First-principles data

Task: estimate the r2SCAN+rVV10 result for the reaction Ge2H5* + H* → GeH2* + GeH4(g) (elimination from an adsorbed fragment; the group's GeH3 leaves with the other site's H, and its Ge atom bonds to that site) at two bonded surface atoms (Si-Ge2H5 and Si-H) on otherwise H-covered Si(110) (1.25 nm² cell).
Answer: zero-point vibrational energy correction to the reaction energy with the products separated -0.05 eV

Task: estimate the r2SCAN+rVV10 result for the reaction O-H* + (O)2HfCl2* → (O)3HfCl* + HCl (later ligand exchange; following O-H* + HfCl4 → O-HfCl3* + HCl and then O-H* + O-HfCl3* → (O)2HfCl2* + HCl; the grafted Hf is bonded to two O and one OH of the surface) on hydroxylated α-Al₂O₃ substrate, (0001) face, bridging OH site density 15.3 nm⁻² (1.37 nm² slab cell) (remark: may be largely strain).
Answer: zero-point correction to ΔE_rxn, to the separated products -0.17 eV

Q: What does r2SCAN+rVV10 give for the reaction SiH2(g) → SiH2* (addition to dangling bonds; the Si atom bridges the two sites) at the two atoms of one dimer (bare Si and bare Si) on otherwise H-saturated 3C-SiC(001)-2×1 slab (1.52 nm² slab cell) (remark: a structure isn't fully relaxed; other bonds change too; the product isn't quite the equation's)?
A: The ZPE correction to the reaction energy, separated reactants → product is 0.17 eV.

Task: estimate the r2SCAN+rVV10 result for the reaction O-H* + SiH2Cl2 → O-SiH2Cl* + HCl (first ligand exchange) on hydroxylated anatase TiO₂(001), OH_t density = 4.7 nm⁻² (t = terminal) (1.28 nm² slab cell) (remark: other bonds change too).
Answer: ΔE_ZPE of the overall reaction, from separated reactants to separated products -0.08 eV

Q: What does r2SCAN+rVV10 give for the ligand transfer F* + TiCl4 → Cl* + TiFCl3, which hands Cl to a top Ga atom (originally bonded to 3 F and 2 O; already with 2 Cl in place of as many F) on F-terminated β-Ga₂O₃(010) (11.6 F/nm²) (lateral cell area of 1.37 nm²) (remark: the ligand ends on another atom; the surface is metastable, as it has a lower form)?
A: The zero-point contribution to the reaction energy with reactants and products both at infinite separation is 0.00 eV.

Q: What does r2SCAN+rVV10 give for the ligand transfer F* + HBr → Br* + HF, which hands Br to a top Ca atom (originally bonded to 7 F) on CaF₂ surface with (111) orientation (lateral cell area of 1.52 nm²)?
A: The zero-point contribution to the reaction energy with reactants and products both at infinite separation is 0.07 eV.

Q: What does r2SCAN+rVV10 give for the reaction SiH4 → SiH3* + H* (dissociative adsorption) on bare Pt(111) (1.07 nm² cell) (remark: its electronic state is in doubt; other bonds change too)?
A: The ZPE correction to the reaction energy, separated reactants → product is -0.09 eV.

Q: What does r2SCAN+rVV10 give for the etch step *TaF + *F → TaF2(g) (the Ta is an adatom, and takes F from the terrace) on (110) surface of tantalum carrying 3.3 F per nm² on the terrace (lateral cell area of 1.23 nm²) (remark: the open-shell product is less sure)?
A: The ZPVE correction to the reaction energy to the isolated products is -0.04 eV.